First-principles data

[r²SCAN] HfZr5C6 in C2/m: ħω_p (r²SCAN) = 3.29 eV, ρ(300 K) for 8 nm × 8 nm wire from r2SCAN = 57.9 μΩ·cm, ρph(77 K) from Ziman's formula with r2SCAN = 0.95 μΩ·cm, Drude relaxation time at 300 K (r2SCAN) = 26.0 fs, temperature coefficient of the phonon-limited resistivity at 300 K in r2SCAN = 0.505 % per K, electrical resistivity anisotropy ratio (max/min) = 1.00
[r²SCAN] TbPd₂PtB in P4mm: ħω_p (r²SCAN) = 4.22 eV, ρ(300 K) for 8 nm × 8 nm wire from r2SCAN = 32.6 μΩ·cm, ρph(77 K) from Ziman's formula with r2SCAN = 2.05 μΩ·cm, electron momentum relaxation time at 300 K (Drude model) = 23.7 fs, temperature coefficient of the phonon-limited resistivity at 300 K in r2SCAN = 0.377 % per K, resistivity anisotropy ρ_max/ρ_min (r2SCAN) = 1.51
[r²SCAN] V₅W₅Si₆ in Cm: ħω_p (r²SCAN) = 2.31 eV, ρ(300 K) for 8 nm × 8 nm wire from r2SCAN = 142.5 μΩ·cm, ρph(77 K) from Ziman's formula with r2SCAN = 17.07 μΩ·cm, Drude relaxation time at 300 K (r2SCAN) = 6.7 fs, temperature coefficient of the phonon-limited resistivity at 300 K = 0.381 % per K, resistivity anisotropy ρ_max/ρ_min (r2SCAN) = 1.24
[the bands' velocities (r2SCAN, with PBEsol's spin-orbit correction)] RhSn in Pnma: ħω_p (r²SCAN) = 5.15 eV
[the bands' velocities (r2SCAN, with PBEsol's spin-orbit correction)] TaReSi4 in P4/mmm, spin-orbit: if heavy: ħω_p (r²SCAN) = 3.78 eV
[the bands' velocities (r2SCAN, with PBEsol's spin-orbit correction)] Y₃Pd₇Au₂ in P4/mmm, spin-orbit: if heavy: ħω_p (r²SCAN) = 3.75 eV
[the bands' velocities (r2SCAN, with PBEsol's spin-orbit correction)] AcCdGa₃ in I4̄m2, spin-orbit: if heavy: ħω_p (r²SCAN) = 3.39 eV
[the bands' velocities (r2SCAN, with PBEsol's spin-orbit correction)] YThH₄ in P4/mmm, spin-orbit: if heavy: ħω_p (r²SCAN) = 3.80 eV